Simulation summary

Q: What does r2SCAN+rVV10 give for Tl2SeOF4 [Cmcm]?
A: The energy above hull is 0.0 meV/atom, the cohesive energy is 3.44 eV/atom, the density is 6.89 g/cm³ and the formation energy with spin-orbit coupling is -1.659 eV/atom.

Task: estimate the HSE result for K2TlCdF5 [Immm].
Answer: calculated band gap 6.01 eV

Task: estimate the r²SCAN result for Y2ScAuC [P4/mmm].
Answer: resistivity times mean free path along worst axis 21.5 ×10⁻¹⁶ Ω m² and spin polarisation of current 1 %

Q: What does r²SCAN give for LiTcF5 [C2/c]?
A: The quadrupole coupling size (Tc) is 48.5 MHz and the highest NQR line (Tc) is 8.08 MHz.

Task: estimate the r²SCAN result for V2Ru2Ga [Cmcm].
Answer: resistivity times mean free path along worst axis 78.1 ×10⁻¹⁶ Ω m²

Q: What does r2SCAN+rVV10 give for CsBa2I5 [Immm]?
A: The quadrupole coupling size (Ba) is 25.7 MHz and the highest NQR line (Ba) is 14.0 MHz.

Q: What does r²SCAN give for Cr2NiPt5 [Pbam]?
A: The states at the Fermi level per eV per atom of its element (Cr 3d) is 1.01, the states at the Fermi level per eV per atom of its element (Ni 3d) is 0.87 and the states at the Fermi level per eV per atom of its element (Pt 5d) is 0.58.

Task: estimate the r²SCAN result for C10H8Cl2O3 [Cc].
Answer: r2SCAN gap without the coupling 2.99 eV

Q: What does r²SCAN give for SrCaCu2Ga2 [P-3m1]?
A: The interband ε2 (0.5 eV) is 49, the interband ε2 (0.75 eV) is 34, the interband ε2 (1 eV) is 21, the interband ε2 (1.25 eV) is 23, the interband ε2 (1.5 eV) is 19 and the interband ε2 (2 eV) is 6.9.

Task: estimate the r2SCAN+rVV10 result for AgBi [P2_1/m].
Answer: states at Fermi level with spin-orbit coupling 0.48 per eV per atom

Task: estimate the r2SCAN+U+rVV10 result for PbSnVCl6 [P-31c].
Answer: site moments (V) 2.50 μB

Q: What does r²SCAN give for CrNi9Sn2 [P4/mmm]?
A: The volume is 12.0 Å³/atom.

Q: What does r²SCAN give for RbK3(SeO4)2 [P-3m1]?
A: The calculated band gap is 4.60 eV.

Task: estimate the r2SCAN+rVV10 result for gold(III) chloride [P2_1/c].
Answer: distance to the next valence band 0.00 eV

Task: estimate the r2SCAN+rVV10 result for FeIn2TeSe3 [P1].
Answer: bulk modulus 33 GPa

Task: estimate the r2SCAN+rVV10 result for K3ReCl7 [Cm].
Answer: volume 28.5 Å³/atom

Q: What does r²SCAN give for Ti3BO [Cmcm]?
A: The formation energy is -1.53 eV/atom.

Q: What does r2SCAN + SOC give for SrBiO2Cl [Cmcm]?
A: The valence spin splitting is 0.00 meV, the valence spin splitting coefficient α is 0.00 eV Å, the conduction spin splitting is 0.00 meV and the conduction spin splitting coefficient α is 0.00 eV Å.

Task: estimate the r²SCAN result for Np2ONS [P3m1].
Answer: electrons per atom (filled shells, N 2p) 3.8, band centre from the valence band top (filled shells, N 2p) -3.31 eV, electrons per atom (filled shells, S 3p) 4.5 and band centre from the valence band top (filled shells, S 3p) -3.67 eV

Task: estimate the r²SCAN result for Mg6Ag2Al [Immm].
Answer: mean Bader basin volume (Mg) 9.1 Å³, mean Bader basin volume (Ag) 41.9 Å³ and mean Bader basin volume (Al) 47.8 Å³

Q: What does r²SCAN give for AcPtSn2 [Cmcm]?
A: The formation energy is -0.94 eV/atom.

Task: estimate the r²SCAN result for TaNb6Rh [Amm2] (remark: metallic, and in good metals electrons carry most of the heat).
Answer: bulk over shear modulus 2.78, longitudinal sound speed 5.37 km/s, transverse sound speed 2.65 km/s, mean sound speed 2.97 km/s, Debye temperature 342 K and minimum lattice thermal conductivity 0.88 W/(m K)

Task: estimate the r²SCAN result for CsRbTiF6 [P312].
Answer: electron density of states mass 41 m_e, effective density of conduction states at 300 K 6.6e+21 per cm³, distance to the next conduction band 0.00 eV, hole density of states mass 19 m_e, effective density of valence states at 300 K 2.2e+21 per cm³ and distance to the next valence band 0.00 eV

Q: What does r²SCAN give for YCo2Ga3 [P6/mmm]?
A: The interband ε2 (3 eV) is 13 and the interband ε2 (5 eV) is 13.

Task: estimate the r²SCAN result for CaY3In4 [R-3m].
Answer: unscreened plasma energy of free electrons 3.60 eV, lowest plasmon 12.18 eV, plasmonic quality −ε1/ε2 at 633 nm 0.01, sunlight absorbed by an opaque piece 40 %, daylight through a 10 nm film 17 % and width of hyperbolic range 0.00 eV

Q: What does r²SCAN give for HfIr6Ga5 [Immm]?
A: The colour CIELAB (L*) is 75, the colour CIELAB (a*) is 1, the colour CIELAB (b*) is 5 and the colour CIELAB (C*) is 5.

Q: What does r²SCAN give for Ca2AuIn8 [P4/mmm] (remark: metallic, and in good metals electrons carry most of the heat)?
A: The bulk over shear modulus is 2.42, the longitudinal sound speed is 3.22 km/s, the transverse sound speed is 1.66 km/s, the mean sound speed is 1.86 km/s, the Debye temperature is 189 K and the minimum lattice thermal conductivity is 0.42 W/(m K).

Task: estimate the r²SCAN result for BaMnAgP [P4/nmm].
Answer: plasma frequency 1.38 eV, rms Fermi velocity 2.48 ×10⁵ m/s, resistivity times mean free path 76.3 ×10⁻¹⁶ Ω m², lowest plasma frequency 1.09 eV, highest plasma frequency 1.50 eV and resistivity times mean free path along best axis 69.4 ×10⁻¹⁶ Ω m²

Q: What does r2SCAN+rVV10 give for TlBiBr4 [C2/c]?
A: The formation energy is -0.84 eV/atom.

Q: What does r²SCAN give for Mg2RhAu [P4/mmm]?
A: The wavelength (dip in reflectance) is 450 nm and the reflectance (dip in reflectance) is 50 %.

Task: estimate the r2SCAN+U result for CeY2PuO8 [Pmmm].
Answer: field gradient Vzz (Y) 3.04 ×10²¹ V/m² and field gradient's asymmetry (Y) 0.20

Q: What does r²SCAN give for Mg3NiAu4 [P4/mmm]?
A: The permittivity at 633 nm (ε1) is -18 and the permittivity at 633 nm (ε2) is 19.